compound; symmetry; case; functional; remark; result
NbRhP; Pnma, orthorhombic; neutral antisite P on the Nb sublattice, 24-atom cell, chemical potentials of the pure elements; GGA-PBEsol; -; formation energy 2.18 eV
Ga2Al4N5P; P3m1, trigonal; neutral N self-interstitial, 36-atom cell, chemical potentials of the pure elements; rSCAN; doubtful: it includes the strain energy of another functional's geometry; formation energy -0.60 eV
ordered Rb0.2Na0.8I(010); C2/m, monoclinic; 9.3 Å thick film; r²SCAN; -; electron affinity 1.81 eV
Cs3ClBr2(10-10); P-3m1, trigonal; 4.3 Å thick film; r²SCAN+SOC; doubtful: it includes the strain energy of another functional's geometry; surface energy 0.21 J/m2